Calculated properties

1. Sn₂Hf₂Se₅S₃, atomically thin sheet: SCAN valence band maximum below the vacuum level 6.3 eV
2. tetragonal MnFe (P4/mmm, no. 123), (101) face, 7.9 Å slab: PET-OMat-S (machine-learned potential) surface energy σ 2.5 J/m^2
3. V3B4 (Immm), (100) surface, 7.4 Å film: MACE-MPA-0 (machine-learned potential) surface energy σ 3.9 J/m^2
4. kesterite-type copper zinc tin sulfide, In on the Sn site, 1/4 substitution: MACE-MPA-0 (machine-learned potential) energy of substitution -0.4 eV
5. WMoAl10 (P312), neutral Al vacancy (site 2 of 5), 36-atom cell, from the pure elements: PBE ΔEf 1.8 eV
6. trigonal CrMoW₂N₄ (P3m1, no. 156), neutral vacancy on the Mo sublattice, 32-site supercell, all Δμ = 0 relative to the elemental phases: PET-OMat-S (machine-learned potential) ΔEf 0.5 eV
7. trigonal Ge₇Si₅ (P3m1, no. 156), P on the Si site (site 5 of 5), 5% P-doped: PBEsol (remark: doubtful: the moment doesn't fit the electron count, so bands are partly filled on this k-mesh) theoretical energy of the lowest unoccupied state relative to the highest occupied state 0.000 eV
8. monoclinic CoIrSi₂ (P2₁, no. 4), (001) face, 13.7 Å slab: PBEsol work function 4.7 eV
9. antifluorite diiridium phosphide, (111) face, 16.1 Å slab: PBE surface energy σ 1.8 J/m^2
10. rhombohedral FeLaBi₂O₆ (R3, no. 146): WC (remark: doubtful) hole effective mass (harmonic mean over directions) 2.117 m_e
11. IrPtGe2 (Pmn21), (100) surface, 9.1 Å film: LDA surface energy σ 1.9 J/m^2
12. rhombohedral aluminium chloride (R3̄c, no. 167), neutral Al antisite on the Cl site, periodic cell with 32 atoms: PBE average outward displacement of the defect's nearest neighbors 0.031 angstrom, largest atomic shift in the host crystal 0.449 angstrom
13. rhombohedral SnTiCo₂O₆ (R3, no. 146): PET-OMat-S (machine-learned potential) bulk modulus 152 GPa
14. cubic Sn₃La₄ (I4̄3d, no. 220): MACE-MPA-0 (machine-learned potential) bulk modulus 37 GPa
15. tetragonal AcLa (P4/mmm, no. 123): PET-OMat-S (machine-learned potential) average volume per atom 41 A^3/atom
16. wurtzite magnesium telluride, (112̄0) face, 9.2 Å slab: PET-OMAD-S+D3(BJ) (machine-learned potential) surface energy σ 0.5 J/m^2
17. TaSe2, neutral Se vacancy in a sheet, 36-atom cell: PBE thickness between the outermost atoms 3.691 angstrom, average outward displacement of the defect's nearest neighbors 0.461 angstrom, largest atomic shift in the host crystal 0.493 angstrom
18. Ga2AlP2As (P3m1), (11-20) surface, 7.8 Å film: RPBE EA 3.9 eV
19. Sc5GaN6 (P-3m1), neutral Sc vacancy (site 3 of 3), 48-atom cell: r2SCAN+D3(BJ)-ATM (remark: doubtful: the moment doesn't fit the electron count, so bands are partly filled on this k-mesh) theoretical widest band gap in the vicinity of the Fermi level 0.906 eV, theoretical energy of the lowest unoccupied state relative to the highest occupied state 0.000 eV
20. monoclinic Al₃GaInP₂As₃ (Cm, no. 8): HSE06@PBE theoretical bandgap 2.1 eV
21. 1T-Nb₂CS₂: LDA (remark: doubtful: it includes the strain energy of another functional's geometry) formation energy per atom -1.1 eV/atom
22. rhombohedral Ga₂PAs (R3m, no. 160), neutral vacancy on the Ga sublattice (next to 1 As and 3 P), 32-site supercell, all Δμ = 0 relative to the elemental phases: PBEsol ΔEf 3.7 eV
23. perovskite KMgF3 (Pm-3m): PBEsol unit-cell parameter a 3.986 angstrom [measured: a = 3.986 Å (cubic perovskite)]
24. orthorhombic tantala (Cmmm, no. 65), (010) face, 13.1 Å slab: PBE0@PBE theoretical bandgap 3.5 eV [measured: Ta2O5 (phase not stated): band gap 4.0 eV (n-type)]